Calculated properties

RPBE//rev-vdW-DF2 run on CH₃CH₂CH₂C adsorbed on the Al/Ru termination of RuAl(110) (remark: the same calculation in rev-vdW-DF2 missed its lab check) finished: energy of formation from CH₄(g) and H₂(g) = 3.30 eV
HISS run on Mo_Si near the amorphous SiO₂/MoS₂ monolayer heterointerface, 3.1 Å into the amorphous SiO2 from interface 2, at a site bonded to 4 O, Fermi level at the VBM of monolayer MoS2, against bcc Mo and Si (remark: one site in one model; includes a wider rearrangement of the stack; the defect moves or rebonds away from this site; not converged with the cell's size; a hybrid's energy for a metal is a doubtful reference; not checked against measurements) finished: E_form(q = -1) = 7.09 eV
HSE06 hybrid DFT run on Ga replacing As near the interface between pseudomorphic In₀.₅Ga₀.₅As and the InP(001) substrate, 6.7 Å into the In0.5Ga0.5As from interface 1, at a site bonded to 2 Ga + 2 In, Fermi level at the VBM of In0.5Ga0.5As, against α-Ga and grey As (remark: one site in one model; a hybrid's energy for a metal is a doubtful reference; not checked against measurements) finished: E_form(q = 0) = 2.23 eV, E_form(q = -1) = 2.68 eV, E_form(q = -2) = 3.44 eV
rev-vdW-DF2 run on CH₂CH₂I on the (111) surface of iridium precovered with 2.9 PF₃ species per nm², 1.03 nm² cell (remark: this method missed its lab check on clean surfaces) finished: E_form (ref. CH₄(g), HI(g), H₂(g)) = 0.54 eV, adsorption energy penalty vs. the clean surface (positive = weaker binding) = 0.13 eV